{"formula": "Fe3Co2Ni7", "sg": "P-4m2", "xc": "MEAM (force field)", "lowest zone-centre optic mode frequency (negative when imaginary) [cm-1]": 103.8}
{"formula": "TaMo2ReS8", "sg": "P2/m", "xc": "DFT (LDA)", "volume per atom [Å³ per atom]": 16.6}